Calculated properties

transition-state theory on r2SCAN+rVV10 run on a-SiO2 with a surface OH coverage of 4.1 per nm², CF3C2H4SH adsorbed, 1.45 nm² supercell, gas pressure 10 Pa (remark: not checked against measurements; one patch of a glass that a learned potential made; the slab has a lower form) finished: log10 of the equilibrium fractional coverage by the intact molecule, ignoring reactions (250 °C) = -6.3
transition-state theory on r2SCAN+rVV10 run on bare Ru(0001), tetrakis(dimethylamido)hafnium adsorbed on a full inhibitor layer of pyridine (bound by pyridine → pyridine*; 2.5 per nm²), 1.57 nm² cell, gas at 10 Pa (remark: not checked against measurements; with estimated vibrations) finished: log10 of the equilibrium fractional coverage by the intact molecule, ignoring reactions (250 °C) = -6.9
transition-state theory on rev-vdW-DF2//r2SCAN+rVV10 run on clean (110) surface of tungsten, bis(cyclopentadienyl)dihydridomolybdenum adsorbed on a full inhibitor layer of bis(dimethylamino)dimethylsilane (bound by SiMe2(NMe2)2 → SiC4H12N* + C2H6N*; 1.3 per nm²), less one molecule per cell,, 1.48 nm² supercell, gas pressure 10 Pa (remark: not checked against measurements; with estimated vibrations) finished: log10 of the equilibrium fractional coverage by the intact molecule, ignoring reactions (250 °C) = 0.0
transition-state theory on optB88-vdW//r2SCAN+rVV10 run on amorphous Si3N4 with 4.3 NH2 and 4.3 NH per nm², MoO2Cl2 adsorbed on a full inhibitor layer of acetylacetone (enol) (bound by Hacac + NH2* → C5H7O2* + NH3; 3.4 per nm²), less one molecule per cell,, 1.16 nm² cell, gas at 10 Pa (remark: not checked against measurements; one patch of a glass that a learned potential made; the slab has a lower form; with estimated vibrations) finished: log10 of the equilibrium fractional coverage by the intact molecule, ignoring reactions (400 °C) = -6.4
transition-state theory on optB88-vdW//r2SCAN+rVV10 run on a-Al2O3 with a surface OH coverage of 7.2 per nm², benzotriazole adsorbed, 1.11 nm² supercell, gas pressure 10 Pa (remark: not checked against measurements; includes a surface proton's move; one patch of a glass that a learned potential made; the slab has a lower form) finished: log10 of the equilibrium fractional coverage by the intact molecule, ignoring reactions (250 °C) = -0.5
transition-state theory on rev-vdW-DF2//r2SCAN+rVV10 run on clean TiN(100), tricarbonyl(1,3-cyclohexadiene)ruthenium adsorbed on a full inhibitor layer of acetic acid (bound by AcOH → C2H3O2* + ½ H2; 5.6 per nm²), 1.78 nm² supercell, gas pressure 10 Pa (remark: not checked against measurements; its electronic state is in doubt; with estimated vibrations) finished: log10 of the equilibrium fractional coverage by the intact molecule, ignoring reactions (250 °C) = -12.2
transition-state theory on r2SCAN+rVV10 run on bare Pnma-NiSi(010) (b < a, c), HfCl4 adsorbed on a full inhibitor layer of aniline (bound by aniline → C6H6N* + H*; 2.7 per nm²), 1.13 nm² supercell, gas pressure 10 Pa (remark: not checked against measurements; the slab has a lower form; with estimated vibrations) finished: log10 of the equilibrium fractional coverage by the intact molecule, ignoring reactions (250 °C) = -2.6
transition-state theory on r2SCAN+rVV10 run on clean (111) surface of copper, (cyclopentadienyl)tris(dimethylamido)hafnium adsorbed on a full inhibitor layer of acetylacetone (enol) (bound by Hacac → C5H7O2* + ½ H2; 2.7 per nm²), less one molecule per cell,, 1.48 nm² supercell, gas pressure 10 Pa (remark: not checked against measurements; with estimated vibrations) finished: log10 of the equilibrium fractional coverage by the intact molecule, ignoring reactions (250 °C) = -5.2
transition-state theory on optB88-vdW//r2SCAN+rVV10 run on clean (110) surface of molybdenum, tricarbonyl(trimethylenemethane)ruthenium adsorbed on a full inhibitor layer of butylphosphonic acid (bound by BuPO3H2 → PC4H10O3* + ½ H2; 5.9 per nm²), 1.54 nm² supercell, gas pressure 10 Pa (remark: not checked against measurements; with estimated vibrations) finished: log10 of the equilibrium fractional coverage by the intact molecule, ignoring reactions (250 °C) = -10.2
transition-state theory on r2SCAN+rVV10 run on amorphous HfO2 with 6.7 OH per nm², (cyclopentadienyl)tris(dimethylamido)hafnium adsorbed on a full inhibitor layer of 2,2,6,6-tetramethyl-3,5-heptanedione (enol) (bound by Hthd + OH* → C11H19O2* + H2O; 1.7 per nm²), less one molecule per cell,, 1.19 nm² cell, gas at 10 Pa (remark: not checked against measurements; one patch of a glass that a learned potential made; with estimated vibrations) finished: log10 of the equilibrium fractional coverage by the intact molecule, ignoring reactions (250 °C) = -5.2